DFT results

At the PBE level, a 2D sheet of ordered Sn₀.₅Ge₀.₅Te₂ shows an E_form of 0.02 eV/atom. At the PBEsol level, Ag2SiO3 [Cmcm] (remark: doubtful: it includes the strain energy of another functional's geometry) shows an E_form of -1.41 eV/atom. According to PET-MAD-S 1.6 (machine-learned potential), TaHfW2N4 [Cm] has an E_form of -0.94 eV/atom. At the r²SCAN level, tetragonal CaMgNF [I-4m2] shows an E_form of -2.04 eV/atom.